Computed values

At the hybrid DFT (HSE06) level, Sn₃SeS₂ (space group P3̄m1) shows a calculated Eg of 0.00 eV.

At the r2SCAN+U+rVV10 level, Rb₂NaCuBr₅ (space group Cmc2₁) shows a calculated Eg of 0.18 eV.

According to hybrid DFT (HSE06), LaSnOTe₂ (space group P4/nmm) has a calculated Eg of 0.00 eV.

At the hybrid DFT (HSE06) level, monoclinic cupric fluoride shows a calculated Eg of 4.70 eV.

According to hybrid DFT (HSE06), Sr2In2O5 (space group C2/m) has a calculated Eg of 3.03 eV.

At the hybrid DFT (HSE06) level, C22H24O2 (space group P-1) shows a calculated Eg of 3.30 eV.

At the hybrid DFT (HSE06) level, Ca₂WMoO₆ (space group C2/m) shows a calculated Eg of 0.54 eV.

According to DFT (r2SCAN), CaFeRuB₂ (space group I4̄m2) has a calculated Eg of 0.00 eV.